According to r²SCAN+rVV10, NaS<sub>2</sub>Sb [#15] has an E<sub>form</sub> of -0.76 eV atom⁻¹.